Calculated properties

formula; symmetry; system; method; remark; result
Te; P3121; In_{Te}, on 1 of 27 sublattice sites; hybrid DFT (HSE06); -; computed gap between filled and empty levels 0.000 eV
alpha-Zn3V2O8; -; Ge_{Zn} (site 1 of 2), on 1 of 6 sublattice sites; r2SCAN50; -; computed gap between filled and empty levels 5.408 eV
magnesium cadmium selenide (MgCd2Se3); C2/m; Tl_{Cd} (site 1 of 3), on 1 of 12 sublattice sites; hybrid DFT (HSE06); -; computed gap between filled and empty levels 0.000 eV
cuprite (Cu2O); -; Ge_{Cu}, with 12.5% germanium; hybrid DFT (HSE06); -; computed gap between filled and empty levels 0.000 eV
cubic pyrochlore Ca2Ta2O7; -; Pt_{Ta}, on 1 of 8 sublattice sites; hybrid DFT (HSE06); doubtful: the run may have ended in a false, metastable or unconverged electronic or spin state; computed gap between filled and empty levels 0.000 eV
intermetallic TiMnCoSn; F-43m; -; DFT (r2SCAN); -; computed gap between filled and empty levels 0.170 eV
cadmium mercury telluride (CdHg7Te8); Cm; Sb_{Te} (site 3 of 8), on 1 of 24 sublattice sites; hybrid DFT (HSE06); -; computed gap between filled and empty levels 0.000 eV
stannite Cu2ZnSnSe4; -; -; GAM; -; computed gap between filled and empty levels 0.000 eV
tantalum niobium nitride (Ta4Nb3N7); P-6m2; -; hybrid DFT (HSE06); -; computed gap between filled and empty levels 0.000 eV
MnCO3; P2/c; B_{C}, on 1 of 6 sublattice sites; HISS; not the ground state; "computed gap between filled and empty levels 2.275 eV; net spin moment of the cell 29 μB; largest spin moment on one atom 4.510 μB"
rock salt CdS; -; -; vdW-DF3-opt2; -; computed gap between filled and empty levels 0.101 eV
Ga2PAs; Pmc21; neutral v_{As} (site 1 of 2), 32-atom supercell; hybrid DFT (HSE06); doubtful: a missing or small moment may come from starting with too little spin, or none; "computed gap between filled and empty levels 0.000 eV; net spin moment of the cell 0.000 μB; largest spin moment on one atom 0.000 μB"